DFT results

first intermediate in the aqueous cleavage of the Si-O bond of Si(OH)3-OSO2OH (a cluster model of SiO2 in sulfuric acid) by HO2⁻ (keeping its O-O bond), 3 further explicit waters, etchant at 1 mol/L, associative path; at this point: adduct by B3LYP-D4/C-PCM => interatomic distance r(Si-O) for the bond to the departing group 1.766 Å
the fourth transition state in the aqueous cleavage of the Si-O bond of SiF3-OTi(OH)3 (a cluster model of a silicate of Ti) by HF2⁻, 3 further explicit waters, etchant at 1 mol/L, associative path; at this point: Si-O breaks by B3LYP-D4/C-PCM => interatomic distance r(Si-O) for the bond to the departing group 3.163 Å, magnitude of the unstable-mode frequency 57 cm^-1